| Compound | Case | Functional | Remark | Result |
|---|---|---|---|---|
| surface of dried amorphous SiO2, with exposed Si atoms under strain and 1.4 free OH per square nanometre | C atom (in C9H24N3Zr; bonded to 2 H, N and C; C-N 1.45 Å, C-C 1.53 Å; one of 2 alike) of reacted Zr(NEtMe)4 (split into C9H24N3Zr (on O and Si) and C3H8N (on Si)), surface concentration Γ = 0.69 nm⁻² | PBEsol ΔSCF on r2SCAN+rVV10 geometries | its lab check passed, but had no case like this; one small patch, and a learned potential made the glass; the surface is metastable, as it has a lower form; other products may be lower | C 1s XPS binding energy referred to the vacuum level of the surface before adsorption and calibrated to a single measured peak 291.17 eV |
| Ru(0001) with one hcp-bound O atom per four top-layer Ru atoms (2×2 periodicity) | C atom (bonded to H, C and N; C-C 1.36 Å, C-N 1.38 Å) of intact adsorbed imidazole, surface concentration Γ = 0.99 nm⁻² | RPBE ΔSCF on r2SCAN+rVV10 geometries | its lab check passed, but had no case like this | C 1s core-electron binding energy (CEBE) from EF on a scale anchored to one measured line 285.23 eV |